Q: What does GGA-PBE give for AlN (-1% uniaxial strain along [11-20])?
A: The lowest q = 0 optical phonon frequency ν_opt (minus sign if imaginary) is 234.2 1/cm.

Task: estimate the EAM (force field) result for Fe2PtPdNi8 (P2/m, monoclinic).
Answer: lowest q = 0 optical phonon frequency ν_opt (minus sign if imaginary) 61.86 1/cm

Task: estimate the MACE-MPA-0 (machine-learned potential) result for La2RuAl8 (P4/mmm, tetragonal).
Answer: lowest q = 0 optical phonon frequency ν_opt (minus sign if imaginary) 92.44 1/cm

Task: estimate the LDA result for Cd2Ga2O5 (P-3m1, trigonal) (at 2 GPa).
Answer: lowest q = 0 optical phonon frequency ν_opt (minus sign if imaginary) 55.40 1/cm

Q: What does GGA-PBEsol give for cubic Cs3Sb (Fm-3m, cubic) (+2.4% uniaxial strain along [110], other dimensions held)?
A: The lowest q = 0 optical phonon frequency ν_opt (minus sign if imaginary) is 32.96 1/cm.

Q: What does GFN1-xTB (tight binding) give for Ag5FI4 (I4/mmm, tetragonal)?
A: The lowest q = 0 optical phonon frequency ν_opt (minus sign if imaginary) is -73.67 1/cm.

Q: What does SevenNet-l3i5 (machine-learned potential) give for GaB3P2Sb2 (R3m)?
A: The lowest q = 0 optical phonon frequency ν_opt (minus sign if imaginary) is 68.73 1/cm.

Task: estimate the PET-OMat-S (machine-learned potential) result for TiMoC (I-4m2, tetragonal).
Answer: lowest q = 0 optical phonon frequency ν_opt (minus sign if imaginary) 133.6 1/cm